DFT results

We ran r²SCAN+rVV10 on As_P in BaMnP2S8 (space group P-3) (on 1 of 6 sublattice sites) and found that its cell spin magnetic moment is 9 μ_B and its maximum local spin moment is 3.088 μ_B.